Computed values

| compound | system | method | remark | result |
|---|---|---|---|---|
| silicon (001)-2x1 passivated with hydrogen except at the sites involved | reaction SnH2* → Sn* + H2(g) (elimination from an adsorbed fragment; the group's H leaves with one of its own H atoms) bridging neighbouring atoms of two dimers in one row (Si and Si), 2.36 nm² cell | r2SCAN+rVV10 | not checked against measurements; includes a rearrangement after desorption | volatile by-product desorption energy -0.32 eV |
| β-Si3N4(10-10) with 4.5 NH2 and 4.5 NH per nm² | etch step (*N)3Si(NH2) + HF(g) + HF(g) → (*N)2SiF(NH2) + *NH + HF(g) (HF breaking the Si-N back bond, with a second HF as the proton's relay), 1.32 nm² cell | HSE06-D3(BJ)//r2SCAN+rVV10 with a CCSD(T) cluster correction | not checked against measurements; a better way to the gas may need less | desorption energy E_des of the volatile product 0.87 eV |
| GaAs(110), with one OH on each top Ga and one H on each top As | etch step *Ga + *AsH + HF(g) + HF(g) → *Ga-F + *AsH-H + HF(g) (HF splitting its H-F bond over Ga and AsH, with a second HF as the proton's relay), 1.35 nm² cell | HSE06-D3(BJ)//r2SCAN+rVV10 | not checked against measurements; a better way to the gas may need less; the surface is metastable, as it has a lower form | ΔE_des of the gaseous product 0.54 eV |
| Ir(111) + 3.9 Br nm⁻² (terrace) | etch step *IrBr2 + *Br → IrBr3(g) (the Ir is an adatom, and takes Br from the terrace), 1.02 nm² cell | r2SCAN+rVV10 | not checked against measurements; a structure isn't fully relaxed; the open-shell product is less sure | E_des of the product from its lowest-energy adsorbed state found 5.05 eV |
| bare AlN(10-10) | etch step *NH2 + *NH → *N + NH3(g) (NH3 forming from NH2 and a neighbouring NH; once the site has reacted with 3 HF), 0.93 nm² cell | rev-vdW-DF2//r2SCAN+rVV10 | not checked against measurements; a better way to the gas may need less | ΔE_des of the gaseous product 1.89 eV |
| hydroxylated (0001) surface of α-quartz SiO₂ with 9.7 geminal silanol groups nm⁻² | etch step (*O)2SiF(OH) + HF(g) + H2O(g) → (*O)SiF2(OH) + *OH + H2O(g) (HF breaking the Si-O back bond, with H2O as the proton's relay), 1.44 nm² cell | ωB97M-V//r2SCAN+rVV10 | not checked against measurements; a better way to the gas may need less | ΔE_des of the gaseous product 0.54 eV |
| Si(001) surface with a 2×1 surface unit cell and Cl termination | reaction GeH4(g) + Cl* → GeH3* + HCl(g) (exchange with a surface group; the two bonds swap partners) at a surface Ge atom next to Ge, 2.36 nm² cell | ωB97M-V//r2SCAN+rVV10 | not checked against measurements; includes a rearrangement after desorption | energy of desorption of the gaseous product -0.09 eV |
| unpassivated TiN(100) surface | etch step *NH2 + *NH → *N + NH3(g) (NH3 forming from NH2 and a neighbouring NH; once the site has reacted with 3 HCl), 1.16 nm² cell | RPBE//r2SCAN+rVV10 | not checked against measurements; its electronic state is in doubt | ΔE_des of the gaseous product 0.68 eV |
| hydroxylated hexagonal La₂O₃(0001) (10.0 OH nm⁻²) | reaction O-Hf(C5H5)(NMe2)2* + H2O → O-Hf(C5H5)(NMe2)(OH)* + HNMe2 (co-reactant's ligand exchange; following O-H* + HfCp(NMe2)3 → O-Hf(C5H5)(NMe2)2* + HNMe2; the grafted Hf is bonded to one O and one OH of the surface), 1.20 nm² cell | HSE06-D3(BJ)//r2SCAN+rVV10 | not checked against measurements; includes a rearrangement after desorption; other bonds change too | energy of desorption of the gaseous product -0.78 eV |
| MgO(100) (clean surface) | etch step *OH + *OH → *O + H2O(g) (H2O forming from OH and a neighbouring OH; once the site has reacted with 2 HBr), 1.41 nm² cell | rev-vdW-DF2//r2SCAN+rVV10 | not checked against measurements | desorption energy E_des of the volatile product 1.11 eV |
| Ru(0001), with a quarter layer of O in hcp hollows (2×2) | etch step *Ru + *OH + HCl(g) → *Ru-Cl + H2O(g) (HCl turning OH into H2O; once the site has reacted with 1 HCl), 1.01 nm² cell | RPBE//r2SCAN+rVV10 | not checked against measurements; a better way to the gas may need less | ΔE_des of the gaseous product -0.17 eV |
| fluorine-passivated wurtzite ZnO(10-10) with 11.9 fluorine atoms per nm² | ligand transfer F* + TiCl4 → Cl* + TiFCl3, which hands Cl to a top Zn atom (originally bonded to 4 F and 1 O), 1.34 nm² cell | rev-vdW-DF2//r2SCAN+rVV10 | not checked against measurements; includes a rearrangement after desorption; the surface is metastable, as it has a lower form | ΔE_des of the gaseous product -0.45 eV |
| otherwise clean 2×1-reconstructed Ge(001) under an in-plane strain of −3.0% | reaction H* + H* → H2(g) (recombinative desorption) at neighbouring atoms of two dimers in one row (Ge-H and Ge-H), 2.41 nm² cell | r2SCAN+rVV10 | not checked against measurements; a state with two lone dangling bonds may have a lower, spin-polarized form; includes a rearrangement after desorption | energy of desorption of the gaseous product -0.21 eV |
| Nb(110) + 0.8 Cl nm⁻² (terrace) | etch step *Nb + *Cl → NbCl(g) (the Nb is an adatom, and takes Cl from the terrace), 1.23 nm² cell | RPBE//r2SCAN+rVV10 | not checked against measurements; its electronic state is in doubt; the open-shell product is less sure | ΔE_des of the gaseous product 4.59 eV |
| Mo(110) + 3.6 F nm⁻² (terrace) | etch step *MoO2F + *F → MoO2F2(g) (the Mo is an adatom, and takes F from the terrace), 1.12 nm² cell | rev-vdW-DF2//r2SCAN+rVV10 | not checked against measurements | ΔE_des of the gaseous product 3.82 eV; E_des of the product from its lowest-energy adsorbed state found 4.07 eV |
| GaN(000-1) surface with hydrogen adatoms | reaction Mg(C5H5)2(g) + H* → MgC5H5* + C5H6(g) (exchange with a surface group; the molecule's C atom bonds to the surface group's H atom, and the rest of the molecule stays on the surface) at a surface N atom, H on three top atoms in four, 1.05 nm² cell | ωB97M-V//r2SCAN+rVV10 | not checked against measurements; includes a rearrangement after desorption | energy of desorption of the gaseous product -0.23 eV |
| NiAl(110) with 1.1 chlorine atoms per square nanometre on the terrace | etch step *Ni + *Cl → NiCl(g) (the Ni is an adatom, and takes Cl from the terrace), 0.92 nm² cell | RPBE//r2SCAN+rVV10 | not checked against measurements; the open-shell product is less sure | ΔE_des of the gaseous product 2.75 eV |
| fluorine-terminated m-HfO₂(-111) with a F surface density of 18.3 nm⁻² | ligand transfer F* + SiHCl(CH3)2 → Cl* + SiHF(CH3)2, which hands Cl to a top Hf atom (originally bonded to 5 F and 3 O), 1.31 nm² cell | r2SCAN+rVV10 | not checked against measurements; includes a rearrangement after desorption; the ligand ends on another atom; the starting site has a lower form; the surface is metastable, as it has a lower form | ΔE_des of the gaseous product -0.43 eV |
| hydroxylated α-Al2O3(0001), with 15.3 bridging OH per nm² | reaction O-H* + Ru(EtCp)2 → O-Ru(EtCp)* + EtCpH (first ligand exchange), 1.37 nm² cell | RPBE//r2SCAN+rVV10 | not checked against measurements; includes a rearrangement after desorption | energy of desorption of the gaseous product -1.87 eV |
| F-terminated β-Ga₂O₃(010) (11.6 F/nm²) | ligand transfer F* + SiCl4 → Cl* + SiFCl3, which hands Cl to a top Ga atom (originally bonded to 3 F and 2 O), 1.37 nm² cell | r2SCAN+rVV10 | not checked against measurements; includes a rearrangement after desorption; the ligand ends on another atom; the surface is metastable, as it has a lower form | ΔE_des of the gaseous product 0.00 eV |
| hydroxylated rutile SnO₂ (110) surface with terminal and bridging OH densities of 4.7 and 4.7 nm⁻² respectively | reaction O-Sn(NMe2)3* + H2O → O-Sn(NMe2)2(OH)* + HNMe2 (co-reactant's ligand exchange; following O-H* + Sn(NMe2)4 → O-Sn(NMe2)3* + HNMe2; the grafted Sn is bonded to one O and one OH of the surface), 1.29 nm² cell | HSE06-D3(BJ)//r2SCAN+rVV10 | not checked against measurements; includes a rearrangement after desorption; other bonds change too; sensitive to the slab's thickness | energy of desorption of the gaseous product -0.63 eV |
| Pt(111) with 3.7 F per nm² on its terrace | etch step *PtF + *F → PtF2(g) (the Pt is an adatom, and takes F from the terrace), 1.07 nm² cell | r2SCAN+rVV10 | not checked against measurements; its electronic state is in doubt; the open-shell product is less sure; the product is barely a minimum | ΔE_des of the gaseous product 2.39 eV |